* Rh2O3(II)-type Ga₂O₃, (100) biaxial strain, ε = +1%: DFT (r2SCAN) cell length a 7.276 angstrom, unit-cell parameter b 5.046 angstrom, c 5.161 angstrom, density ρ 6.569 g cm⁻³, average nearest-neighbor distance 1.946 angstrom, distance from oxygen to the closest atom in its first coordination shell 1.939 angstrom [measured: unstrained Ga2O3 (α (corundum), R-3c): density = 6.4762 g/cm³ (297 K, X-ray density)]
* W2IrRh in Cmmm: DFT (r2SCAN) cell length a 5.495 angstrom, unit-cell parameter b 7.809 angstrom, c 2.753 angstrom, density ρ 18.64 g cm⁻³, average nearest-neighbor distance 2.747 angstrom
* ordered Hf₀.₅Ti₀.₅S₀.₂₅Se₁.₇₅ in P3m1, (0001) biaxial strain, ε = +2%: r2SCAN+D3(BJ) cell length a 3.712 angstrom, c 24.02 angstrom, density ρ 6.012 g cm⁻³, average nearest-neighbor distance 2.605 angstrom, distance from sulfur to the closest atom in its first coordination shell 2.546 angstrom, longest S–neighbour distance in the first coordination sphere 2.546 angstrom
* ScTe₂ in C2/m: DFT (PBEsol) cell length a 7.070 angstrom, unit-cell parameter b 13.52 angstrom, c 3.898 angstrom, density ρ 6.406 g cm⁻³, average nearest-neighbor distance 2.897 angstrom, average distance from Te to its 4 nearest neighbors 2.998 angstrom